Calculated properties

the reaction NH$_{3}$* + F* → NH$_{2}$* + HF* on Al-terminated θ-CuAl$_{2}$(001) was studied in optB88-vdW//rev-vdW-DF2 (remark: the same calculation in rev-vdW-DF2 missed its lab check), where its activation energy relative to the separately adsorbed reactants equals 1.71 eV. An O atom (bonded to 2 In and 1 Zn; 3.34 Å from the defect) at interstitial H (charge -1; as a hydroxyl; nearest metals Zn at 2.3 Å, Zn at 2.5 Å, In at 2.8 Å, In at 2.8 Å and Zn at 2.9 Å) in amorphous indium gallium zinc oxide with an atomic ratio of In:Ga:Zn = 3:1:2 was studied in r2SCAN meta-GGA (remark: such values missed their lab check; a learned potential made the glass; it may ionize in a larger cell; metals trap two of the electrons, and in HSE06 such forms are almost never as stable as charge +1), where its NQCC C_Q for ¹⁷O equals -2.41 MHz and its quadrupolar asymmetry parameter η$_{Q}$ equals 0.26. A freestanding 3.1-nm-thick (100)-oriented thin film of cobalt disilicide (CoSi$_{2}$) (Fm$\bar{3}$m, cubic) (23-atomic-layer slab with two Si-terminated surfaces) was studied in r2SCAN meta-GGA (remark: not checked against measurements), where its per-atom excess energy E$_{exc}$ vs. bulk (0 K, extra atoms vs. diamond Si) equals 0.099 eV per atom and its E$_{excess}$/A$_{nominal}$ at 0 K (surplus atoms vs. diamond Si) equals 1.96 J/m². The initial uptake of Mo(CO)6 after the inhibitor hexafluoroacetylacetone (enol) (100 Pa; a full layer wherever it stays) on bare Mo(110) versus amorphous Si3N4 with 4.3 NH2 and 4.3 NH per nm² (precursor at 10 Pa) was studied in transition-state theory on rev-vdW-DF2//r²SCAN+rVV10 (no better than guessing on published processes) (remark: this method missed its lab check on sticking probabilities; first steps on ideal surfaces, not a film's selectivity; one patch of a glass that a learned potential made; the slab has a lower form; this approach missed its lab check on selectivity; uptake on Mo(110) is rough), where its log10 of the uptake rate ratio of Mo(110) to Si$_{3}$N$_{4}$ at 150 °C equals -22.8, its log10 of the uptake rate ratio of Mo(110) to Si$_{3}$N$_{4}$ at 250 °C equals -18.8 and its log10 of the uptake rate ratio of Mo(110) to Si$_{3}$N$_{4}$ at 350 °C equals -16.1. The reaction Mo(C6H6)2 → C12H11Mo* + H* (by C-H scission) at a full inhibitor layer of bis(dimethylamino)dimethylsilane (bound by SiMe2(NMe2)2 → SiC4H12N* + C2H6N*; 1.3 per nm²), less one molecule per cell, on bare W(110) (1.48 nm² cell, gas at 10 Pa) was studied in transition-state theory on rev-vdW-DF2//r²SCAN+rVV10 (remark: not checked against measurements; with estimated vibrations), where its Arrhenius activation energy of the surface reaction starting from the adsorbed state at 250 °C equals 0.32 eV, its log10 of the rate constant from the adsorbed state in s⁻¹ at 250 °C equals 10.0 and its log10(k_−1/s⁻¹) for the reverse step at 250 °C equals 7.2. 1/2[1$\bar{1}$0](111) slip in indium(III) antimonide (InSb) (F$\bar{4}$3m, cubic) (glide set) was studied in r2SCAN meta-GGA (remark: not checked against measurements), where its γ$_{us}$ (normal and lateral relaxation) equals 911 mJ/m² and its fractional slip displacement at the energy maximum, with lateral as well as normal relaxation equals 0.25. an adsorbed Al monomer on clean HfO$_{2}$($\bar{1}$11) (monoclinic phase) (non-reacted adsorption configuration) was studied in r²SCAN+rVV10 (remark: this method missed its lab check; rests on an intact structure that is metastable against reacting with the surface), where its −E$_{ads}$, relative to the free atom (positive for stable adsorption) equals 2.42 eV. Within RPBE on rescaled PBEsol geometries, the close-packed step with a triangular microfacet (type B) between (111) terraces of aluminum (Al) (Fm$\bar{3}$m, cubic) (one atomic layer in height, derived from (221) without reconstruction, steps separated by terraces of width 8.2 Å) (remark: rough, as it depends on the slab's thickness; such dipoles came out smaller than the few measured ones) is found to have a step dipole per period along the edge (positive values lower the work function) of -0.011 D. Within r²SCAN+rVV10//rev-vdW-DF2, the decomposition of surface-bound SiClOCH$_{3}$ to surface-bound CH$_{3}$O and SiCl on silicon-terminated TaSi$_{2}$(10$\bar{1}$2) (remark: not checked against measurements) is found to have an energy of reaction with all species adsorbed separately of -0.56 eV. Within PBEsol ΔSCF on r²SCAN geometries, a nearest-neighbor $\mathrm{F_{S}}$–$\mathrm{O_{S}}$ pair in 2H-molybdenum disulphide (P6$_{3}$/mmc, hexagonal) (2H polytype, at the measured lattice, charge +1, atom: F with 3 Mo at 2.21 to 2.22 Å and 1 O at 2.38 Å, part of the defect) (remark: such values missed their lab check, which had only other elements) is found to have a F 1s XPS chemical shift vs. F on the S site (q = -1) of 2.36 eV. Within HSE06 (relaxed in HSE06), the nitrogen-on-oxygen substitutional defect in amorphous indium-gallium-zinc oxide (In:Ga:Zn molar ratio of 5:1:3) (O site, original bond lengths 1.88 Å (Ga) and 2.16, 2.18, 2.23 Å (In)) (remark: a learned potential made the glass; not checked against measurements, and a related check on crystals missed; one site in one model) is found to have an effective electron–electron correlation energy U of -0.10 eV. A Zn atom (neighbours O at 1.93, 1.94, 1.97 and 2.33 Å; nearest metal Zn at 2.59 Å; 2.06 Å from the defect) at an O vacancy (charge +1; the missing O was bonded to 1 Ga and 3 Zn; nearest metals Ga at 1.8 Å, Zn at 2.1 Å, Zn at 2.2 Å, Zn at 2.2 Å and In at 2.9 Å) in amorphous indium gallium zinc oxide with an atomic ratio of In:Ga:Zn = 1:1:2 was studied in r2SCAN meta-GGA (remark: not checked against measurements; a learned potential made the glass; it may ionize in a larger cell; the isotropic part lacks core polarization; this form is never the stable one in HSE06), where its isotropic part of the ⁶⁷Zn hyperfine interaction equals 47.4 MHz, its smallest-magnitude principal component of the zinc-67 hyperfine interaction equals 44.4 MHz, its ⁶⁷Zn hyperfine principal value (intermediate in magnitude) equals 44.9 MHz and its ⁶⁷Zn hyperfine principal value (largest in magnitude) equals 52.8 MHz. Within r²SCAN + transition-state theory with a kT/h prefactor, a C DB backed by three Si atoms near the interface of SiO$_{2}$ with the polar faces of 4H-SiC, interface model 3 (0.8 Å into the 4H-SiC from interface 2, the C face, (000-1), of 4H-SiC against SiO2, total charge +1, reaction: C-H → bare C + H in a nearby bond) (remark: one path at one site in one model; the bonds that change differ from those named; the same calculation in HSE06 missed its lab check) is found to have a log10 of the reverse-reaction rate per second with zero-point vibrational energy correction, 125 °C of 4.4 and a log10 of the reverse-reaction rate per second with zero-point vibrational energy correction, 400 °C of 8.1. the reaction SiBr* → Br* + Si* on Si-terminated HfSi(210) (axes b < c < a) was studied in rev-vdW-DF2, where its breaking Si-Br bond distance at the TS equals 2.85 Å, its TS imaginary mode frequency with a frozen slab (absolute value) equals 17 cm-1, its net Bader charge of the adsorbate at the transition state equals -0.79 e and its change in forward activation energy on including zero-point energy equals -0.01 eV. Within HSE06 on r²SCAN geometries, an In atom (bonded to 5 O at 2.07 to 2.26 Å) in a-InGaZnO$_{4}$ (low density, 5.24 g/cc) (undefected host, quenched structure no. 6) (remark: such values missed their lab check, which had only other elements; a learned potential made the glass) is found to have a ¹¹⁵In quadrupolar coupling constant C_Q of 97 MHz. the aqueous conversion of [Mg(H2PO4)(H2O)5]⁺ (octahedral, singlet, ligand bound by 1 phosphoryl O, protonated at phosphoryl O ×2) to [Mg(H2PO4)(H2O)4]⁺ (trigonal bipyramidal, singlet, ligand bound by 1 phosphoryl O, protonated at phosphoryl O ×2) (balanced by liquid water; ligand, in any protonation state: phosphate) was studied in ωB97M-V/SMD//B3LYP-D4 with no outer waters (remark: not checked against measurements), where its standard Gibbs energy change at 25 °C equals 13.4 kJ mol⁻¹.